DFT results

* monoclinic HfO$_{2}$ (#14), $\mathrm{O_{i}}$–$\mathrm{Nb_{Hf}}$ complex, charge 0, spin 1/2, about C1 symmetry, nucleus: Hf with 7 O at 2.05 to 2.26 Å, 3.12 Å from the atom with the most spin: DD-PBE0 on HSE06 geometries (remark: this charge is never the stable one; the isotropic part lacks core polarization) isotropic component of the ¹⁷⁷Hf hyperfine tensor -10.3 MHz, dipolar ¹⁷⁷Hf hyperfine coupling constant T (A∥ = a$_{iso}$ + 2T) -0.37 MHz